First-principles data

- orthorhombic C<sub>4</sub>HfMo<sub>3</sub> [Cmmm, no. 65]: PET-OMat-S (machine-learned potential) V/N 11 Å^3/atom
- tetragonal LaOSe<sub>2</sub>Te [P4/nmm, no. 129]: DFT (r2SCAN) bulk modulus K 64 GPa
- PtPd3 [I4/mmm]: DFT (PBEsol) V/N 15 Å^3/atom
- ZnAsP [I212121]: DFT (LDA) lowest zone-center optical phonon frequency (negative if imaginary) 79.42 1/cm
- monoclinic H<sub>2</sub>I<sub>2</sub>OPb<sub>2</sub>S [Cm, no. 8]: hybrid DFT (HSE06) calculated energy band gap 2.6 eV
- orthorhombic O<sub>4</sub>Sn<sub>3</sub>Zn [Amm2, no. 38]: r2SCAN+rVV10 enthalpy of formation -1.4 eV per atom
- Pd2AgCu3 [P4/mmm]: WC V/N 13 Å^3/atom
- orthorhombic B<sub>4</sub>Zr<sub>3</sub> [Immm, no. 71]: DFT (LDA) (remark: doubtful: it includes the strain energy of another functional's geometry) enthalpy of formation -0.9 eV per atom
- MgLaAlPb2 [P3m1]: WC enthalpy of formation -0.3 eV per atom
- tetragonal As<sub>2</sub>CaRu<sub>2</sub> [I4/mmm, no. 139]: DFT (PBEsol) bulk resistivity at room temperature 20 uOhm cm
- MgCd2ZnSe4 [P-42m]: DFT (LDA) calculated E<sub>g</sub>^dir 0.890 eV
- tetragonal NiRu<sub>3</sub>Si<sub>2</sub> [P-4m2, no. 115]: PET-OMat-S (machine-learned potential) C<sub>44</sub> 25.63 GPa, VRH Poisson's ratio 0.406, longitudinal acoustic velocity (polycrystalline average) 5.649 km/s, polycrystalline shear wave velocity 2.249 km/s, θ<sub>D</sub> from elastic constants 312.4 K
- orthorhombic ordered Ga<sub>0.5</sub>Al<sub>0.5</sub>P<sub>0.25</sub>As<sub>0.75</sub> [Amm2, no. 38]: GW (G0W0 from HSE06) calculated energy band gap 2.0 eV
- trigonal AsF<sub>2</sub>O<sub>6</sub>PTi [P3m1, no. 156]: HSE06+D3 V/N 14 Å^3/atom
- monoclinic HS<sub>2</sub>Sb [C2/m, no. 12], +0.8% biaxial strain in the (010) plane: BEEF-vdW strain energy 0.134 meV/atom, mean biaxial stress (tension positive) 0.195 GPa
- rhombohedral HfMgO<sub>6</sub>Y<sub>2</sub> [R-3, no. 148]: hybrid DFT (HSE06) V/N 13 Å^3/atom